Simulation summary

Crystal & Symmetry & Case & Functional & Remark & Result \\
\hline
O3-NaRhO2 & - & 300 K & DFT-r2SCAN & - & median velocity of phonons carrying heat along the best-conducting direction 3.2 km/s; median lifetime of the phonons responsible for heat conduction along the easiest heat-flow direction 18 ps \\
HgZnTe2 & I-42d & 300 K & r²SCAN+rVV10 & - & 3rd-order/2nd-order force ratio in percent for thermal displacements with classical statistics 24; % of heat-carrying phonon scattering from 4ph processes 31; percentage of κ_lat carried by phonon coherences 8 \\
Ge2SeS & R3m & 300 K & r²SCAN+rVV10 & - & median velocity of phonons carrying heat along the best-conducting direction 1.8 km/s; median lifetime of the phonons responsible for heat conduction along the easiest heat-flow direction 2.7 ps \\
hexagonal-diamond Ge & - & free holes & r²SCAN with spin–orbit coupling & The undoped crystal's own electrons and holes change the coefficient by 10 μV/K or more up to 10¹⁹ per cm³ at 300 K, up to 10¹⁹ at 600 K and up to 10²⁰ at 900 K, and the second set's often at heavier doping and lower temperature too. Those values, of which some even have their sign reversed, hang on the gap, and on giving electrons and holes the same relaxation time. r2SCAN can close a real gap. HSE06 gives these bands a gap of 0.29 eV & maximum S²σ/τ at 300 K 3.0 ×10¹⁰ W/(m K² s); maximum S²σ/τ at 600 K 11 ×10¹⁰ W/(m K² s); maximum S²σ/τ at 900 K 24 ×10¹⁰ W/(m K² s) \\
Nb3VS6 & P6322 & - & DFT-r2SCAN & - & slope of ω(P) for the highest-energy phonon 4.2 cm-1/GPa; mode Grüneisen parameter of the highest-frequency phonon 0.98; minimum mode Grüneisen parameter for frequencies at or above 50 cm-1 0.43; bulk modulus 97 GPa \\
ScRu2 & P63/mmc & - & DFT-r2SCAN & - & root-mean-square displacement of Sc along one axis at 0 K 0.047 Å; root-mean-square displacement of Ru along one axis at 0 K 0.036 Å \\
BiAl2S4 & P4/nnc & at 300 K & DFT-r2SCAN & - & median mean free path Λ of thermal energy carriers 69 nm; median phonon group velocity (heat-carrying modes) 2.1 km/s; median lifetime of heat-carrying phonons 40 ps \\
ε-FeO(OH) & - & 600 K & r²SCAN+U & - & median mean free path Λ of thermal energy carriers 12 nm; median phonon group velocity (heat-carrying modes) 4.0 km/s; median lifetime of heat-carrying phonons 2.7 ps \\
SrMg5P4 & P-3m1 & - & DFT-r2SCAN & - & root-mean-square displacement of Sr along one axis at 298 K 0.089 Å; root-mean-square displacement of Mg along one axis at 298 K 0.105 Å; root-mean-square displacement of P along one axis at 298 K 0.088 Å \\
BaAuSe3 & P21/m & - & HSE06 with spin–orbit coupling & - & intrinsic σ/τ at 300 K 230 ×10¹⁸ per Ω m s; intrinsic σ/τ at 600 K 230 ×10¹⁸ per Ω m s; intrinsic σ/τ at 900 K 230 ×10¹⁸ per Ω m s \\
Mg2OSe & Pmmn & 300 K & DFT-r2SCAN & - & 3rd-order/2nd-order force ratio in percent for thermal displacements with classical statistics 15; % of heat-carrying phonon scattering from 4ph processes 8; percentage of κ_lat carried by phonon coherences 4 \\
In5S5Br & Pmn21 & - & DFT-r2SCAN & - & elastic constant C11 81.9 GPa; elastic constant C12 23.2 GPa; elastic constant C13 27.3 GPa; elastic constant C22 67.9 GPa; elastic constant C23 27.2 GPa; elastic constant C33 40.3 GPa \\